Relaxed structures from a DFT study of interstitial C at the coincidence interface of Al-terminated θ-CuAl2(001) with N-terminated WC-type TaN(0001)

They can include metastable forms and reference structures, such as a clean host or a free molecule. Learned potentials proposed many of the starting structures, and made any amorphous part.

A periodic cell (Al70CCu35N60Ta45), relaxed in r2SCAN with the first 48 atoms held:
211
Lattice="6.0007 6.0007 0 -12.0015 6.0007 0 1.5852 -1.3009 23.6396" pbc="T T T"
Al -7.888 7.92 0.048
Al -6.101 5.564 0.121
Cu -2.649 1.955 0.207
Cu -4.348 3.861 0.344
Cu -5.014 10.534 0.313
Cu 1.982 3.506 0.373
Ta 2.414 3.296 19.545
Ta -8.792 6.501 19.523
Ta 0.441 1.294 19.583
Ta -2.379 2.1 19.61
Ta -5.167 2.895 19.628
Ta -8.007 3.704 19.608
Ta -0.363 4.107 19.622
Ta 4.445 5.267 19.611
Ta -6.003 5.741 19.588
Ta 1.62 6.073 19.624
Ta -3.972 7.672 19.572
Ta -6.811 8.509 19.629
Ta -4.737 10.483 19.587
Ta -3.17 4.881 19.679
Ta -1.151 6.881 19.659
N 3.539 2.09 20.931
N -4.884 4.519 20.934
N -5.588 7.357 20.91
N 1.65 0.088 20.95
N -1.157 0.886 21.026
N -3.944 1.644 20.988
N 0.851 2.896 20.973
N -1.916 3.66 20.967
N 5.71 4.121 21.015
N 2.834 4.846 21.013
N -7.643 5.353 20.952
N 0.045 5.705 20.963
N -2.757 6.54 20.968
N -3.585 9.213 20.992
N -0.752 8.518 21.182
Al 0.135 -0.305 21.998
Al -0.708 2.571 22.012
Al -6.489 4.3 21.966
Al 3.184 6.413 22.008
Al -2.411 8.03 22.04
Al -5.239 8.851 21.987
Al 2.431 3.262 22.124
Cu -4.394 6.072 22.137
Al -8.789 6.513 22.086
Al 0.871 7.958 22.419
Cu -2.256 4.601 22.759
Al 0.235 5.35 22.809
Cu -0.268 2.592 0.222
Cu 0.605 7.688 0.606
Cu 4.366 4.386 0.707
Cu -1.952 4.687 0.656
Cu -8.516 5.178 0.706
Cu -5.36 7.978 0.735
Al -10.36 6.831 1.008
Al 2.328 5.909 1.396
Al -3.9 6.029 1.72
Al -3.249 8.94 1.673
Al -1.047 0.715 1.789
Al -1.276 6.955 2.036
Al 0.193 4.26 2.115
Al -5.914 3.8 2.236
Al -3.06 2.754 2.317
Al -7.123 6.755 2.304
Al -8.858 8.751 2.406
Al -5.929 9.872 2.429
Cu 0.859 1.921 3.038
Cu -8.06 4.63 3.108
Cu -2.064 4.853 3.103
Cu 0.88 7.581 3.134
Cu 3.968 4.857 3.202
Cu -5.047 7.706 3.22
Al -9.181 6.73 4.249
Al -1.106 2.731 4.341
Al -4.205 3.811 4.434
Al 5.984 5.78 4.413
Al -3.041 6.806 4.384
Al 2.949 6.765 4.382
Al -4.095 9.801 4.399
Al -6.026 5.693 4.487
Al -0.035 5.686 4.532
Al -1.139 8.675 4.457
Al 1.872 3.849 4.563
Al -7.19 8.656 4.567
Cu -8.114 4.815 5.5
Cu -2.096 4.752 5.485
Cu 0.906 1.755 5.59
Cu 0.893 7.708 5.636
Cu -5.05 7.784 5.647
Cu 3.967 4.782 5.674
Al -3.027 2.726 6.53
Al -4.132 5.653 6.64
Al -1.121 0.835 6.739
Al -6.113 3.807 6.735
Al -10.124 5.816 6.703
Al -3.025 8.809 6.711
Al -0.008 3.687 6.799
Al 1.99 5.615 6.843
Al -1.2 6.748 6.806
Al -7.105 6.875 6.803
Al -6.097 9.787 6.813
Al 2.91 2.765 6.887
Cu -2.011 4.567 7.905
Cu -8.122 4.851 7.909
Cu -4.949 7.819 8.109
Al 1.026 7.739 8.168
Cu -4.287 4.032 8.678
Al 0.525 1.47 8.9
Al 4.2 5.192 8.878
Al -2.274 2.171 8.982
Al -3.092 6.319 8.993
Al -8.793 6.891 9.038
Al -4.911 10.685 8.968
Al -6.082 5.73 9.088
Cu -7.027 8.767 9.11
Cu -6.64 3.166 9.18
Cu -3.043 9.125 9.217
Cu 2.372 3.3 9.276
Cu -0.178 3.882 9.315
Cu 1.81 5.826 9.317
Cu -0.736 6.465 9.306
C -4.093 7.611 10.003
Al 4.017 3.679 11.233
Al -9.204 4.903 11.205
Al 5.973 5.719 11.207
Al -7.198 6.909 11.249
Al -2.313 7.994 11.204
Al -5.165 8.843 11.165
Al 2.003 1.712 11.274
Al -0.83 2.549 11.297
Al -6.31 4.121 11.327
Al 1.235 4.475 11.271
Al -1.525 5.204 11.275
Al -4.444 6.115 11.331
Al 3.167 6.545 11.27
Al 0.498 7.271 11.254
N -1.188 0.899 12.308
N -7.611 5.285 12.307
N -10.397 6.092 12.315
N -2.766 6.468 12.329
N -8.383 8.088 12.344
N -0.768 8.472 12.326
N -3.585 9.297 12.329
N -6.379 10.099 12.309
N 0.83 2.877 12.364
N -1.919 3.71 12.402
N -4.835 4.573 12.403
N 2.842 4.874 12.352
N 0.042 5.678 12.384
N -5.625 7.316 12.38
N 2.005 7.633 12.386
Ta 0.411 1.291 13.805
Ta -2.402 2.113 13.772
Ta -5.164 2.897 13.77
Ta 2.425 3.289 13.814
Ta -0.371 4.091 13.832
Ta -3.183 4.879 13.775
Ta 4.418 5.299 13.801
Ta -6 5.705 13.82
Ta 1.624 6.086 13.823
Ta -8.792 6.488 13.797
Ta -1.177 6.888 13.813
Ta -3.983 7.699 13.797
Ta -6.785 8.502 13.803
Ta -1.988 9.686 13.79
Ta -4.786 10.494 13.784
N 1.611 0.09 15.229
N -1.19 0.9 15.238
N -3.985 1.7 15.239
N 3.619 2.094 15.234
N 0.817 2.889 15.248
N -1.988 3.698 15.243
N 5.619 4.099 15.234
N -4.784 4.496 15.236
N 2.826 4.897 15.247
N -7.594 5.287 15.237
N -2.782 6.489 15.243
N -5.584 7.304 15.243
N -0.777 8.496 15.238
N -3.583 9.295 15.229
N 0.015 5.703 15.265
Ta 0.416 1.291 16.69
Ta -2.381 2.095 16.702
Ta -5.178 2.894 16.706
Ta 2.422 3.295 16.689
Ta -7.973 3.685 16.695
Ta -0.382 4.095 16.714
Ta -3.179 4.891 16.714
Ta 4.425 5.296 16.7
Ta -5.977 5.691 16.698
Ta 1.623 6.098 16.713
Ta -8.78 6.489 16.675
Ta -1.176 6.894 16.719
Ta -3.974 7.686 16.694
Ta -6.777 8.495 16.696
Ta -4.778 10.489 16.687
N 1.611 0.094 18.102
N -1.18 0.893 18.125
N -3.981 1.701 18.145
N 3.62 2.101 18.1
N 0.817 2.891 18.114
N 5.625 4.095 18.129
N 2.832 4.9 18.126
N -7.583 5.293 18.112
N 0.021 5.702 18.149
N -5.592 7.308 18.114
N -0.775 8.499 18.147
N -3.573 9.29 18.116
N -1.986 3.698 18.151
N -4.78 4.497 18.151
N -2.768 6.478 18.151

A periodic cell (Al70CCu35N60Ta45), relaxed in r2SCAN with the first 48 atoms held:
211
Lattice="6.0007 6.0007 0 -12.0015 6.0007 0 1.5852 -1.3009 23.6396" pbc="T T T"
Al -7.888 7.92 0.048
Al -6.101 5.564 0.121
Cu -2.649 1.955 0.207
Cu -4.348 3.861 0.344
Cu -5.014 10.534 0.313
Cu 1.982 3.506 0.373
Ta 2.414 3.296 19.545
Ta -8.792 6.501 19.523
Ta 0.441 1.294 19.583
Ta -2.379 2.1 19.61
Ta -5.167 2.895 19.628
Ta -8.007 3.704 19.608
Ta -0.363 4.107 19.622
Ta 4.445 5.267 19.611
Ta -6.003 5.741 19.588
Ta 1.62 6.073 19.624
Ta -3.972 7.672 19.572
Ta -6.811 8.509 19.629
Ta -4.737 10.483 19.587
Ta -3.17 4.881 19.679
Ta -1.151 6.881 19.659
N 3.539 2.09 20.931
N -4.884 4.519 20.934
N -5.588 7.357 20.91
N 1.65 0.088 20.95
N -1.157 0.886 21.026
N -3.944 1.644 20.988
N 0.851 2.896 20.973
N -1.916 3.66 20.967
N 5.71 4.121 21.015
N 2.834 4.846 21.013
N -7.643 5.353 20.952
N 0.045 5.705 20.963
N -2.757 6.54 20.968
N -3.585 9.213 20.992
N -0.752 8.518 21.182
Al 0.135 -0.305 21.998
Al -0.708 2.571 22.012
Al -6.489 4.3 21.966
Al 3.184 6.413 22.008
Al -2.411 8.03 22.04
Al -5.239 8.851 21.987
Al 2.431 3.262 22.124
Cu -4.394 6.072 22.137
Al -8.789 6.513 22.086
Al 0.871 7.958 22.419
Cu -2.256 4.601 22.759
Al 0.235 5.35 22.809
Cu -0.271 2.586 0.215
Cu 0.603 7.69 0.61
Cu 4.34 4.414 0.699
Cu -1.954 4.678 0.668
Cu -8.536 5.205 0.7
Cu -5.38 7.986 0.724
Al -10.4 6.839 1.038
Al 2.297 5.902 1.416
Al -3.251 8.944 1.621
Al -3.898 6.038 1.696
Al -1.094 0.749 1.859
Al -1.28 6.946 2.033
Al 0.172 4.216 2.14
Al -5.96 3.787 2.213
Al -3.093 2.754 2.316
Al -7.169 6.753 2.3
Al -8.919 8.763 2.42
Al -5.969 9.884 2.414
Cu 0.828 1.902 3.111
Cu -8.096 4.626 3.103
Cu -2.102 4.853 3.124
Cu 0.853 7.602 3.144
Cu 3.93 4.85 3.239
Cu -5.069 7.703 3.156
Al -9.222 6.72 4.26
Al -1.16 2.746 4.351
Al -4.252 3.832 4.419
Al 5.947 5.785 4.421
Al -3.083 6.814 4.379
Al 2.889 6.77 4.368
Al -4.123 9.785 4.367
Al -6.082 5.676 4.47
Al -0.075 5.706 4.532
Al -7.25 8.66 4.523
Al -1.173 8.676 4.458
Al 1.815 3.824 4.621
Cu -8.157 4.78 5.512
Cu -2.15 4.786 5.516
Cu -5.115 7.761 5.534
Cu 0.827 1.746 5.742
Cu 0.854 7.728 5.655
Cu 3.921 4.792 5.758
Al -1.388 1.011 6.552
Al -3.215 2.91 6.631
Al -10.14 5.734 6.642
Al -4.201 5.711 6.686
Al -6.1 9.721 6.696
Al -6.181 3.812 6.76
Al -0.157 3.78 6.794
Al 1.879 5.652 6.833
Al -7.18 6.835 6.761
Al -1.234 6.783 6.798
Al -3.109 8.763 6.753
Al 2.889 2.752 6.92
Cu -2.116 4.741 8.001
Cu -8.243 4.787 7.96
Cu -5.078 7.802 7.968
Al 0.931 7.743 8.229
Al 0.566 1.604 8.519
Al 4.151 5.087 8.592
Cu -4.36 4.024 8.706
Al -4.981 10.552 8.9
Al -2.322 2.231 8.997
Al -8.812 6.855 9.039
Al -6.131 5.757 9.077
Al -3.341 6.511 9.105
Cu -6.774 3.201 9.209
Cu -7.008 8.649 9.158
Cu 2.394 3.262 9.32
Cu -0.205 3.915 9.311
Cu 1.84 5.834 9.323
Cu -0.875 6.533 9.323
Cu -3.257 8.973 9.323
C -0.235 -0.003 9.454
Al -9.127 4.84 11.146
Al 3.999 3.622 11.227
Al -7.155 6.888 11.231
Al 0.497 7.239 11.25
Al -2.221 7.97 11.215
Al -5.129 8.863 11.15
Al 2.078 1.721 11.28
Al -0.895 2.6 11.283
Al -6.291 4.091 11.335
Al 1.245 4.467 11.261
Al -1.524 5.226 11.269
Al 6.008 5.713 11.335
Al 3.127 6.619 11.257
Al -4.378 6.008 11.363
N -1.192 0.91 12.271
N 0.833 2.857 12.334
N 2.865 4.873 12.329
N -7.587 5.276 12.308
N -10.367 6.09 12.266
N -5.555 7.312 12.295
N -6.374 10.085 12.258
N -1.926 3.727 12.414
N -4.821 4.534 12.424
N 0.052 5.67 12.393
N -2.743 6.474 12.363
N 1.996 7.641 12.404
N -8.346 8.067 12.35
N -0.742 8.463 12.356
N -3.56 9.283 12.351
Ta 0.42 1.293 13.794
Ta -2.393 2.11 13.777
Ta -5.153 2.887 13.789
Ta 2.438 3.282 13.806
Ta -0.36 4.086 13.83
Ta -3.169 4.874 13.794
Ta 4.424 5.295 13.789
Ta -5.981 5.698 13.814
Ta 1.636 6.078 13.825
Ta -8.775 6.479 13.786
Ta -1.159 6.881 13.834
Ta -3.96 7.695 13.799
Ta -6.761 8.496 13.787
Ta -1.973 9.681 13.799
Ta -4.768 10.488 13.775
N 1.622 0.087 15.216
N -1.18 0.895 15.226
N -3.974 1.693 15.243
N 3.634 2.089 15.22
N 0.829 2.882 15.238
N -1.976 3.693 15.247
N 5.63 4.095 15.22
N -4.775 4.495 15.242
N 2.839 4.89 15.238
N -7.581 5.286 15.232
N -5.57 7.302 15.234
N -0.768 8.493 15.249
N -3.573 9.293 15.228
N 0.028 5.694 15.268
N -2.772 6.487 15.252
Ta 0.424 1.287 16.685
Ta -2.373 2.091 16.703
Ta -5.172 2.892 16.713
Ta 2.431 3.29 16.685
Ta -7.966 3.684 16.699
Ta -0.373 4.091 16.715
Ta -3.172 4.889 16.721
Ta 4.434 5.292 16.695
Ta -5.97 5.691 16.698
Ta 1.631 6.093 16.715
Ta -8.773 6.487 16.671
Ta -1.168 6.89 16.726
Ta -3.967 7.684 16.696
Ta -6.769 8.493 16.69
Ta -4.771 10.488 16.684
N 1.615 0.092 18.098
N -1.175 0.89 18.121
N -3.976 1.699 18.145
N 3.624 2.099 18.095
N 0.822 2.888 18.11
N 5.629 4.093 18.124
N 2.838 4.897 18.122
N -7.58 5.293 18.11
N 0.026 5.699 18.149
N -5.589 7.308 18.111
N -0.772 8.499 18.149
N -3.571 9.291 18.115
N -1.981 3.696 18.151
N -4.777 4.497 18.151
N -2.765 6.477 18.152

A slab (Al70CCu35N60Ta45), relaxed in r2SCAN with the first 48 atoms held:
211
Lattice="6.0007 6.0007 0 -12.0015 6.0007 0 0 0 35.67" pbc="T T F"
Ta 0.441 1.294 13.439
Ta 2.414 3.296 13.401
Ta -6.003 5.741 13.444
Ta -8.792 6.501 13.379
Ta -3.972 7.672 13.428
Ta -4.737 10.483 13.443
Ta -2.379 2.1 13.466
Ta -5.167 2.895 13.484
Ta -0.363 4.107 13.478
Ta -3.17 4.881 13.535
Ta 4.445 5.267 13.467
Ta 1.62 6.073 13.479
Ta -1.151 6.881 13.515
Ta -6.811 8.509 13.485
Ta -2.006 9.705 13.464
N 0.851 2.896 14.829
N -1.916 3.66 14.823
N -4.884 4.519 14.79
N -7.643 5.353 14.808
N 0.045 5.705 14.819
N -10.351 6.089 14.806
N -2.757 6.54 14.824
N -5.588 7.357 14.766
N 2.057 7.645 14.844
N -8.462 8.091 14.787
N -3.585 9.213 14.848
N -1.157 0.886 14.882
N 2.834 4.846 14.869
N -6.291 10.122 14.871
N -0.752 8.518 15.038
Al -6.489 4.3 15.822
Al -5.239 8.851 15.843
Al -0.708 2.571 15.868
Al 3.184 6.413 15.864
Al -8.789 6.513 15.942
Al -2.411 8.03 15.896
Al -5.866 11.696 15.854
Al 2.431 3.262 15.98
Cu -4.394 6.072 15.993
Al 0.871 7.958 16.275
Cu -2.256 4.601 16.615
Al 0.235 5.35 16.665
Al -6.303 6.619 17.544
Al -4.516 4.263 17.617
Cu -1.063 0.654 17.703
Cu -2.762 2.56 17.84
Cu -3.429 9.233 17.809
Cu -8.434 8.206 17.868
N -1.25 0.968 6.515
N 0.751 2.969 6.51
N -2.046 3.766 6.535
N -4.841 4.563 6.535
N 2.753 4.971 6.513
N -7.643 5.363 6.508
N -0.045 5.766 6.534
N -10.449 6.167 6.499
N -2.842 6.563 6.536
N -5.645 7.365 6.513
N 1.955 7.767 6.533
N -8.447 8.17 6.498
N -0.841 8.562 6.533
N -3.644 9.365 6.512
N -6.45 10.17 6.506
Ta 0.403 1.316 7.564
Ta -2.394 2.115 7.592
Ta -5.192 2.912 7.6
Ta 2.405 3.318 7.561
Ta -0.393 4.114 7.589
Ta -3.191 4.912 7.605
Ta 4.405 5.317 7.573
Ta -5.994 5.714 7.578
Ta 1.607 6.115 7.591
Ta -8.796 6.516 7.553
Ta -1.191 6.912 7.603
Ta -3.994 7.715 7.579
Ta -6.795 8.516 7.566
Ta -1.992 9.714 7.578
Ta -4.796 10.516 7.564
N -1.177 0.893 9.141
N 0.822 2.896 9.135
N 2.827 4.899 9.139
N -7.568 5.285 9.136
N -10.377 6.09 9.124
N -5.571 7.291 9.14
N -8.372 8.095 9.124
N -3.567 9.287 9.14
N -6.373 10.092 9.134
N -1.975 3.694 9.162
N -4.768 4.488 9.163
N 0.027 5.695 9.161
N -2.765 6.486 9.165
N 2.027 7.694 9.161
N -0.768 8.487 9.162
Ta 0.423 1.292 10.541
Ta 2.426 3.295 10.534
Ta -8.775 6.49 10.525
Ta -6.774 8.494 10.546
Ta -4.773 10.489 10.542
Ta -2.374 2.093 10.57
Ta -5.172 2.892 10.581
Ta -0.375 4.094 10.568
Ta -3.172 4.889 10.588
Ta 4.429 5.293 10.554
Ta -5.972 5.692 10.555
Ta 1.628 6.094 10.569
Ta -1.17 6.891 10.585
Ta -3.97 7.686 10.554
Ta -1.968 9.688 10.557
N -1.175 0.89 11.993
N 0.82 2.891 11.977
N -1.981 3.698 12.025
N -4.779 4.498 12.027
N 2.835 4.899 11.992
N -7.58 5.293 11.98
N 0.025 5.701 12.019
N -10.387 6.095 11.968
N -2.763 6.479 12.026
N -5.59 7.309 11.982
N 2.022 7.7 12.018
N -8.379 8.103 11.964
N -0.774 8.499 12.023
N -3.571 9.29 11.986
N -6.373 10.095 11.997
Cu -10.692 7.289 17.712
Cu 2.166 6.391 18.087
Cu -0.372 3.377 18.178
Cu -6.948 3.887 18.192
Cu -3.785 6.676 18.224
Cu -6.07 9.112 18.201
Al -8.809 5.533 18.534
Al 3.87 4.599 18.908
Al -2.314 4.723 19.215
Al -1.666 7.627 19.156
Al -5.511 11.45 19.377
Al 0.301 5.628 19.538
Al -4.371 2.491 19.713
Al 1.747 2.902 19.655
Al -1.497 1.479 19.809
Al -5.579 5.447 19.799
Al -7.333 7.442 19.914
Al -4.369 8.566 19.911
Cu -6.515 3.322 20.601
Cu 2.45 6.29 20.591
Cu -9.58 6.58 20.623
Cu -0.522 3.549 20.666
Cu -3.476 6.379 20.676
Cu -6.476 9.527 20.741
Al -7.605 5.404 21.795
Al 4.49 5.464 21.832
Al 0.418 1.437 21.869
Al -1.485 5.5 21.918
Al 0.426 7.358 21.92
Al -2.536 8.439 21.881
Al -4.446 10.431 21.93
Al -2.644 2.51 21.952
Al -4.485 4.334 21.953
Al 1.485 4.427 22.006
Al -5.625 7.343 22.016
Al -8.61 8.539 22.074
Cu -6.564 3.423 23.021
Cu -0.572 3.474 23.094
Cu -3.532 6.402 23.073
Cu 2.434 6.43 23.106
Cu -9.582 6.428 23.2
Cu -6.511 9.433 23.256
Al -5.773 11.615 24.058
Al -1.67 1.537 24.186
Al -8.597 4.332 24.17
Al 3.424 4.451 24.223
Al -5.603 5.442 24.201
Al -1.53 7.363 24.242
Al -4.562 2.416 24.31
Al 1.47 2.53 24.265
Al -2.626 4.358 24.294
Al 0.419 5.464 24.323
Al -7.526 7.354 24.335
Al -4.48 8.405 24.255
Cu -6.614 3.376 25.449
Cu -3.528 6.436 25.514
Cu -0.528 3.354 25.558
Al -9.821 6.248 25.798
Al -6.427 9.59 25.917
Al 2.576 6.423 26.014
Cu -5.745 7.082 26.248
Cu 0.112 7.168 26.197
Al -0.499 0.806 26.389
Cu -2.732 2.728 26.428
Al -2.893 8.734 26.429
Al -4.636 4.409 26.564
Al -7.485 5.291 26.588
Cu 3.243 4.17 26.658
Al -1.744 5.266 26.719
Cu 1.498 2.388 26.773
Cu 0.83 4.923 26.834
Cu -8.047 7.751 26.813
Al -4.419 10.387 27.867
Al -0.627 8.979 27.968
Al -3.683 6.759 28.093
Al -0.303 3.297 28.215
Cu 1.612 7.793 28.214
Al -7.032 10.873 28.407
Al -6.155 8.255 28.511
Al -2.009 1.385 28.678
C -2.16 5.625 28.71
Al -0.327 6.295 28.724
Al 0.847 0.867 28.751
Al -3.132 3.922 28.823
Al 2.234 5.335 28.84
Al -5.942 5.466 28.842
Al -8.495 6.221 28.946
Al -9.03 8.837 28.877

A slab (Al70CCu35N60Ta45), relaxed in r2SCAN with the first 48 atoms held:
211
Lattice="6.0007 6.0007 0 -12.0015 6.0007 0 0 0 35.67" pbc="T T F"
Ta 0.441 1.294 13.439
Ta 2.414 3.296 13.401
Ta -6.003 5.741 13.444
Ta -8.792 6.501 13.379
Ta -3.972 7.672 13.428
Ta -4.737 10.483 13.443
Ta -2.379 2.1 13.466
Ta -5.167 2.895 13.484
Ta -0.363 4.107 13.478
Ta -3.17 4.881 13.535
Ta 4.445 5.267 13.467
Ta 1.62 6.073 13.479
Ta -1.151 6.881 13.515
Ta -6.811 8.509 13.485
Ta -2.006 9.705 13.464
N 0.851 2.896 14.829
N -1.916 3.66 14.823
N -4.884 4.519 14.79
N -7.643 5.353 14.808
N 0.045 5.705 14.819
N -10.351 6.089 14.806
N -2.757 6.54 14.824
N -5.588 7.357 14.766
N 2.057 7.645 14.844
N -8.462 8.091 14.787
N -3.585 9.213 14.848
N -1.157 0.886 14.882
N 2.834 4.846 14.869
N -6.291 10.122 14.871
N -0.752 8.518 15.038
Al -6.489 4.3 15.822
Al -5.239 8.851 15.843
Al -0.708 2.571 15.868
Al 3.184 6.413 15.864
Al -8.789 6.513 15.942
Al -2.411 8.03 15.896
Al -5.866 11.696 15.854
Al 2.431 3.262 15.98
Cu -4.394 6.072 15.993
Al 0.871 7.958 16.275
Cu -2.256 4.601 16.615
Al 0.235 5.35 16.665
Al -6.303 6.619 17.544
Al -4.516 4.263 17.617
Cu -1.063 0.654 17.703
Cu -2.762 2.56 17.84
Cu -3.429 9.233 17.809
Cu -8.434 8.206 17.868
N -1.25 0.968 6.515
N 0.751 2.969 6.51
N -2.046 3.766 6.535
N -4.841 4.563 6.535
N 2.753 4.971 6.513
N -7.643 5.363 6.508
N -0.045 5.766 6.534
N -10.449 6.167 6.499
N -2.842 6.563 6.536
N -5.645 7.365 6.513
N 1.955 7.767 6.533
N -8.447 8.169 6.498
N -0.841 8.562 6.533
N -3.644 9.365 6.512
N -6.45 10.17 6.506
Ta 0.403 1.316 7.564
Ta -2.394 2.114 7.592
Ta -5.192 2.912 7.6
Ta 2.405 3.317 7.561
Ta -0.393 4.114 7.589
Ta -3.191 4.912 7.605
Ta 4.405 5.317 7.573
Ta -5.994 5.714 7.578
Ta 1.607 6.115 7.591
Ta -8.796 6.516 7.553
Ta -1.191 6.912 7.603
Ta -3.994 7.715 7.579
Ta -6.795 8.516 7.566
Ta -1.993 9.714 7.578
Ta -4.796 10.516 7.564
N -1.177 0.893 9.141
N 0.822 2.896 9.135
N 2.827 4.899 9.139
N -7.568 5.285 9.136
N -10.377 6.09 9.124
N -5.571 7.291 9.14
N -8.372 8.095 9.125
N -3.567 9.287 9.14
N -6.373 10.092 9.134
N -1.975 3.694 9.162
N -4.768 4.488 9.163
N 0.027 5.695 9.161
N -2.766 6.486 9.165
N 2.027 7.694 9.161
N -0.768 8.487 9.162
Ta 0.423 1.292 10.542
Ta 2.426 3.295 10.535
Ta -8.775 6.491 10.525
Ta -6.774 8.494 10.547
Ta -4.773 10.489 10.542
Ta -2.374 2.093 10.57
Ta -5.172 2.892 10.581
Ta -0.375 4.094 10.568
Ta -3.172 4.889 10.588
Ta 4.429 5.293 10.554
Ta -5.972 5.692 10.555
Ta 1.628 6.094 10.569
Ta -1.17 6.891 10.585
Ta -3.97 7.686 10.554
Ta -1.968 9.687 10.557
N -1.175 0.89 11.993
N 0.82 2.892 11.978
N -1.98 3.698 12.025
N -4.779 4.498 12.026
N 2.834 4.899 11.992
N -7.58 5.293 11.98
N 0.025 5.7 12.019
N -10.387 6.095 11.968
N -2.764 6.479 12.026
N -5.59 7.309 11.982
N 2.022 7.7 12.018
N -8.379 8.103 11.964
N -0.774 8.499 12.023
N -3.571 9.291 11.986
N -6.373 10.095 11.997
Cu -10.677 7.274 17.73
Cu 2.17 6.396 18.093
Cu -0.396 3.39 18.153
Cu -6.931 3.856 18.212
Cu -3.803 6.694 18.25
Cu -6.051 9.079 18.208
Al -8.766 5.522 18.485
Al 3.89 4.618 18.903
Al -2.328 4.755 19.206
Al -1.672 7.63 19.187
Al -5.472 11.397 19.258
Al 0.294 5.636 19.531
Al 1.714 2.996 19.563
Al -1.518 1.458 19.819
Al -4.339 2.529 19.756
Al -5.555 5.421 19.808
Al -7.279 7.454 19.898
Al -4.336 8.611 19.947
Cu -9.594 6.667 20.466
Cu -0.556 3.551 20.625
Cu 2.442 6.307 20.615
Cu -6.506 3.314 20.656
Cu -3.486 6.404 20.725
Cu -6.474 9.571 20.726
Al -7.602 5.39 21.707
Al 0.421 1.449 21.812
Al 1.457 4.445 21.938
Al -1.491 5.498 21.914
Al 4.511 5.515 21.905
Al 0.409 7.355 21.947
Al -2.539 8.471 21.939
Al -4.481 10.533 21.911
Al -2.642 2.484 22.005
Al -4.492 4.367 22.015
Al -5.63 7.33 22.018
Al -8.583 8.651 21.971
Cu -9.503 6.528 22.974
Cu -6.588 3.443 23.108
Cu -0.595 3.43 23.068
Cu -3.506 6.427 23.145
Cu 2.456 6.444 23.145
Cu -6.474 9.545 23.207
Al 1.486 2.538 24.09
Al -8.631 4.471 24.07
Al -4.462 8.446 24.15
Al -4.615 2.547 24.222
Al 0.393 5.38 24.162
Al -7.555 7.459 24.234
Al -1.473 1.412 24.259
Al -2.578 4.418 24.26
Al 3.473 4.426 24.299
Al -5.658 5.5 24.299
Al -11.364 5.728 24.402
Al -1.486 7.359 24.381
Cu -6.753 3.494 25.567
Cu -3.635 6.477 25.598
Cu -0.588 3.389 25.662
Al 2.342 6.474 25.711
Al -6.285 9.595 25.72
Cu -3.094 2.85 26.12
Cu 1.759 3.98 26.202
Al -7.923 5.704 26.334
Cu -5.893 7.215 26.358
Al 1.272 1.563 26.549
Cu 0.08 5.818 26.519
Al -3.416 9.202 26.46
Cu -8.287 8.243 26.602
Cu 3.94 4.883 26.821
Al -4.964 4.663 26.916
Cu -1.711 7.528 26.904
Al -2.174 4.963 27.017
Al -1.415 1.284 27.159
Cu 0.709 8.137 27.342
Al -5.014 11.072 27.632
C -9.014 4.717 27.767
Al -7.286 3.692 28.152
Al -3.727 6.854 28.195
Al 0.021 3.82 28.252
Al 2.026 5.956 28.392
Al -6.535 8.879 28.366
Al -3.222 2.688 28.662
Al 2.697 3.302 28.661
Al -8.878 6.537 28.719
Al -6.179 6.206 28.873
Al -0.658 6.529 28.892
Al 0.52 1.32 29.184
Al 4.644 5.373 29.2
Al -2.497 4.903 29.746
